Computed values

Task: estimate the GGA-PBE result for CsCoCl3 in P63/mmc.
Answer: volumetric mass density 3.523 g/cm^3, mean nearest-neighbour distance 2.690 Å, cell parameter a 7.394 Å, c 5.937 Å and average of the 6 shortest interatomic distances from the Co site 2.436 Å
When it is measured, a = 7.19, c = 6.03 Å (hexagonal, CsNiCl3 type).

Q: What does PBE0@PBE give for a sheet of Bi5SbSeTe8 (-0.75% uniaxial strain along a shortest lattice vector)?
A: The theoretical VBM–CBM gap is 1.78 eV.